Computed values

| Crystal | Space group | Case | Theory | Remark | Result |
|---|---|---|---|---|---|
| amorphous Si2N2O slab with 1.7 NH2/nm², 3.4 OH/nm² and 3.4 NH/nm² on its surface | - | surface Si atom (bonded to 2 O and N, and to C of the adsorbate; 1.7 Å below the adsorbate-free surface's top heavy atom) beside reacted CO (turned into CH2NO (with NH2 from the slab, on Si)), surface concentration Γ = 0.85 nm⁻² | r²SCAN+rVV10 | one small patch, and a learned potential made the glass; the surface is metastable, as it has a lower form; other products may be lower | bond length Si-O 1.63 Å; bond length Si-N 1.71 Å; bond length Si-C (to the adsorbate) 1.91 Å |
| TiSi2 | Cmcm | interstitial Li | optB86b-vdW on r²SCAN geometries | not checked against measurements | solution energy (against bulk Li) 1.94 eV |
| SiO2/4H-SiC(1-100) | - | O atom (bonded to 1 C at 1.34 Å and 1 Si at 1.64 Å with an angle of 139°; bonded to the added C; 1.3 Å into the amorphous SiO2 from the interface) at interstitial C (charge -1; spin moment 1 μB; 1.2 Å into the amorphous SiO2 from the interface) in a stack | HSE06 ΔSCF | atoms' shifts narrowly missed their lab check; one small model of the interface; the mean of any spin-split line | core-level O 1s binding-energy shift (relative to the mean line inside the amorphous SiO2 without the defect) -0.80 eV |
| MgO | - | Cr-for-Mg substitution (Cr(Mg)), charge 0, spin 2, about D4h symmetry, nucleus: Cr with 6 O at 2.07 to 2.20 Å, part of the defect and with the most spin | PBEsol on HSE06 geometries | transition-metal guests' couplings missed their lab check; the orbital term is left out, and may be large | isotropic ⁵³Cr hyperfine coupling a 28.4 MHz; axial ⁵³Cr hyperfine coupling b (A∥ = a + 2b) 6.36 MHz |
| gaseous VCl3(NiPr2) | - | name: trichloro(diisopropylamido)vanadium | binary-encounter-Bethe (BEB) theory on G0W0 levels//ωB97X-D3(BJ) | not checked against measurements | total electron-impact ionization cross section at 10 eV 0.0787 Å²; total electron-impact ionization cross section at 12 eV 0.674 Å²; total electron-impact ionization cross section at 15 eV 4.27 Å²; total electron-impact ionization cross section at 20 eV 11.9 Å²; total electron-impact ionization cross section at 30 eV 22.6 Å²; total electron-impact ionization cross section at 50 eV 31.3 Å² |
| layered hexagonal (held flat) ZnO with Cd on 8.33% of the cation sites | - | clamped to the wurtzite phase's (0001) plane at -2% biaxial strain, one quasi-random Zn44Cd4O48 cell | DFT (PBEsol) | not checked against measurements | lattice constant a 3.194 Å; lattice constant c 5.481 Å |
| HfZrO4 | Pc | Ge on Hf's site, net spin 1 μB at charge -1 and 0 μB at charge -2 | DD-r²SCAN | one charge is never the lowest (negative U); such values missed their lab check | relaxation energy (charge -1, from the geometry of charge -2) 1.32 eV; Huang Rhys factor (charge -1, from the geometry of charge -2) 27; effective phonon energy (charge -1, along the -1/-2 configuration coordinate) 45 meV; relaxation energy (charge -2, from the geometry of charge -1) 1.29 eV; Huang Rhys factor (charge -2, from the geometry of charge -1) 28; effective phonon energy (charge -2, along the -1/-2 configuration coordinate) 41 meV |
| Sr/Ge co-substituted AlN in the layered hexagonal phase, kept flat, with cation-site fractions of 8.33% and 8.33%, respectively | - | σ = 0, single SQS configuration, Al40Sr4Ge4N48 | DFT (PBEsol) | not checked against measurements | lattice constant a 3.386 Å; lattice constant c 4.283 Å |
| vacant N site near the interface of Si3N4 on both polar faces of Al0.25Ga0.75N | - | 5.9 Å into the Al0.25Ga0.75N from interface 2, the N face, (000-1), of Al0.25Ga0.75N against Si3N4, total charge +1, reaction: the N vacancy + H2 → 2 H on its cations | DFT (r2SCAN) | one path at one site in one model; the start is hardly a minimum; not checked against measurements | forward barrier 0.00 eV; reaction energy (final less initial state) -2.23 eV |
| non-crystalline In–Ga–Zn oxide with [In]:[Ga]:[Zn] = 3:1:1 | - | H atom (of a hydroxyl; nearest O at 0.973 and 2.11 Å; its O has Zn at 1.98 Å (which has 4 O), In at 2.10 Å (5 O)) at interstitial H (charge +1; as a hydroxyl; nearest metals Zn at 2.4 Å, In at 2.6 Å, In at 2.7 Å, In at 2.8 Å and In at 3.4 Å) | DFT (r2SCAN) | such values missed their lab check, which had only other elements; a learned potential made the glass | quadrupole coupling C_Q of ²H 0.273 MHz; field-gradient asymmetry η 0.09 |
| gas-phase ligand-exchange reaction InHF2 + BH3 → InH2F + BH2F | - | - | CCSD(T)//ωB97X-D3(BJ) | not checked against measurements | reaction enthalpy at 298 K -91.0 kJ/mol |
| reaction Ni(tmeda)Cl2* → Ni(CH3N(CH3)CH2CHN(CH3)CH3)Cl2* + H* on Al/Ni-terminated NiAl(110) precovered with 21.9 Ni per nm² | - | 1.64 nm² cell, tmeda: tetramethylethylenediamine | optB88-vdW//rev-vdW-DF2 | the same calculation in rev-vdW-DF2 missed its lab check on clean surfaces' barriers; the program warned about an electronic state; an adsorbed state may be short-lived; the barrier may be too low, as DFT didn't follow the whole path | activation barrier from the adsorbed reactant 1.34 eV |